monoclinic Ti4CoAl3 (space group #8), (001) in-plane biaxial strain of +1%, no out-of-plane cell relaxation | SOGGA11 | density of electronic states g(E) within roughly 0.2 eV on either side of the Fermi level: 0.977 states/eV per atom
tetragonal YSc2InP (space group #123) | DFT (r2SCAN) | density of electronic states g(E) within roughly 0.2 eV on either side of the Fermi level: 0.441 states/eV per atom
tetragonal Y5SiS4 (space group #87) | DFT-PBEsol | density of electronic states g(E) within roughly 0.2 eV on either side of the Fermi level: 0.367 states/eV per atom
tetragonal LaIrGa5 (space group #123) | optB88-vdW | density of electronic states g(E) within roughly 0.2 eV on either side of the Fermi level: 0.318 states/eV per atom
cubic ScTiMn4 (space group #216), ↑↑↓↓ spin order | DFT-PBEsol | density of electronic states g(E) within roughly 0.2 eV on either side of the Fermi level: 1.507 states/eV per atom | highest spin moment of any atom: 0.000 μB | E − E(FM start): 4.409 meV per Mn atom
tetragonal VMnAl2 (space group #123), biaxial ε_∥ = +1.5%, (001) plane | DFT (r2SCAN) | density of electronic states g(E) within roughly 0.2 eV on either side of the Fermi level: 0.585 states/eV per atom | avg. Fermi velocity v_F: 3.530 10⁵ m/s | spin polarisation of the electronic states near the Fermi level: -25.32 % | highest spin moment of any atom: 3.212 μB
hexagonal LaZnSi (space group #187) | PBEsol+SOC | density of electronic states g(E) within roughly 0.2 eV on either side of the Fermi level: 0.866 states/eV per atom
hexagonal Hf4GaGeC2 (space group #187) | DFT (r2SCAN) | density of electronic states g(E) within roughly 0.2 eV on either side of the Fermi level: 0.322 states/eV per atom | G_H: 109.6 GPa | Hill Young's modulus E_H: 267.1 GPa | stiffness matrix element C11: 304.7 GPa | stiffness matrix element C12: 78.57 GPa | stiffness matrix element C13: 92.47 GPa
orthorhombic In3Se (space group #44) | r2SCAN+SOC | density of electronic states g(E) within roughly 0.2 eV on either side of the Fermi level: 0.313 states/eV per atom | avg. Fermi velocity v_F: 9.148 10⁵ m/s
cubic Pt7Pb (space group #225), fixed Pt7Ge cell | DFT (LDA) | density of electronic states g(E) within roughly 0.2 eV on either side of the Fermi level: 1.074 states/eV per atom
Mg4Pt2GaSn (space group P-6m2) | DFT (r2SCAN) | density of electronic states g(E) within roughly 0.2 eV on either side of the Fermi level: 0.164 states/eV per atom
cubic MgTaRh2 (space group #225) | HSEsol | density of electronic states g(E) within roughly 0.2 eV on either side of the Fermi level: 0.521 states/eV per atom | avg. Fermi velocity v_F: 4.399 10⁵ m/s
orthorhombic Y4PtGa3 (space group #44), pressurized to 0.5 GPa | hybrid DFT (HSE06) | density of electronic states g(E) within roughly 0.2 eV on either side of the Fermi level: 0.449 states/eV per atom
hexagonal Sb2Te, [11-20], [1-100] shear strain component = +1.5% | DFT (LDA) | density of electronic states g(E) within roughly 0.2 eV on either side of the Fermi level: 0.068 states/eV per atom
orthorhombic CdRu2P (space group #63) | DFT (r2SCAN) | density of electronic states g(E) within roughly 0.2 eV on either side of the Fermi level: 0.681 states/eV per atom
Nb4InSnC2 (space group P-6m2) | GAM | density of electronic states g(E) within roughly 0.2 eV on either side of the Fermi level: 0.474 states/eV per atom
hexagonal TaMo2Te6 (space group #187) | vdW-DF3-opt1 | density of electronic states g(E) within roughly 0.2 eV on either side of the Fermi level: 0.371 states/eV per atom
Sc5PdZn4 (space group P4/mmm) | HISS | density of electronic states g(E) within roughly 0.2 eV on either side of the Fermi level: 0.498 states/eV per atom
monoclinic PdAu2 (space group #12), -2.4% uniaxial deformation along [010] | DFT-PBEsol | density of electronic states g(E) within roughly 0.2 eV on either side of the Fermi level: 0.371 states/eV per atom | uniaxial tensile stress (negative in compression): -1.425 GPa
tetragonal HfTiCoSi2 (space group #119) | hybrid DFT (HSE06) | density of electronic states g(E) within roughly 0.2 eV on either side of the Fermi level: 0.473 states/eV per atom | spin polarisation of the electronic states near the Fermi level: 22.94 % | highest spin moment of any atom: 1.770 μB
tetragonal RuIrNi3Al5 (space group #99) | BLYP | density of electronic states g(E) within roughly 0.2 eV on either side of the Fermi level: 0.434 states/eV per atom
tetragonal Ti3WCoAl5 (space group #99) | DFT (r2SCAN) | density of electronic states g(E) within roughly 0.2 eV on either side of the Fermi level: 0.668 states/eV per atom
tetragonal Mn2AlZn (space group #123) | DFT-PBEsol | density of electronic states g(E) within roughly 0.2 eV on either side of the Fermi level: 0.583 states/eV per atom | avg. Fermi velocity v_F: 3.526 10⁵ m/s | spin polarisation of the electronic states near the Fermi level: -32.77 % | G_H: 79.49 GPa | Hill Young's modulus E_H: 199.6 GPa | stiffness matrix element C11: 210.9 GPa
orthorhombic La2YBiTe2 (space group #44), +1.2% uniaxial deformation along [001] | TM | density of electronic states g(E) within roughly 0.2 eV on either side of the Fermi level: 0.556 states/eV per atom
orthorhombic Ti2TaVGe2 (space group #71) | DFT-PBEsol | density of electronic states g(E) within roughly 0.2 eV on either side of the Fermi level: 0.556 states/eV per atom | G_H: 74.07 GPa | Hill Young's modulus E_H: 192.7 GPa | Poisson's ratio (Hill): 0.301 | isotropic aggregate V_P: 5.557 km s⁻¹ | shear sound speed (polycrystalline): 2.965 km s⁻¹
tetragonal Ni2W2Si3Ge (space group #99), [100], [001] shear strain component = +3% | optB88-vdW | density of electronic states g(E) within roughly 0.2 eV on either side of the Fermi level: 0.748 states/eV per atom
rhombohedral Ni2AsI (space group #160), pressurized to 1 GPa | rev-vdW-DF2 | density of electronic states g(E) within roughly 0.2 eV on either side of the Fermi level: 1.071 states/eV per atom | avg. Fermi velocity v_F: 2.754 10⁵ m/s
TiAl3-type Pd3In (space group #139), [100], [001] shear strain component = +3.6% | DFT-PBEsol | density of electronic states g(E) within roughly 0.2 eV on either side of the Fermi level: 0.440 states/eV per atom | avg. Fermi velocity v_F: 5.908 10⁵ m/s | strain energy: 5.687 meV atom⁻¹ | shear stress σ_s: 3.199 GPa
HfCr3Al2C2 (space group P3m1) | MS-PBEl | density of electronic states g(E) within roughly 0.2 eV on either side of the Fermi level: 0.518 states/eV per atom
tetragonal AuAg (space group #141), I41/amd symmetry prior to optimization | SCAN | density of electronic states g(E) within roughly 0.2 eV on either side of the Fermi level: 0.251 states/eV per atom | avg. Fermi velocity v_F: 12.40 10⁵ m/s
orthorhombic MoP2 (molybdenum diphosphide) (space group #36) | DFT-PBEsol | density of electronic states g(E) within roughly 0.2 eV on either side of the Fermi level: 0.166 states/eV per atom
trigonal RbNaRhF6 (space group #149) | DFT-PBEsol | density of electronic states g(E) within roughly 0.2 eV on either side of the Fermi level: 0.901 states/eV per atom | spin polarisation of the electronic states near the Fermi level: -99.12 % | G_H: 8.99 GPa | Hill Young's modulus E_H: 23.79 GPa | stiffness matrix element C11: 37.45 GPa | stiffness matrix element C12: 20.79 GPa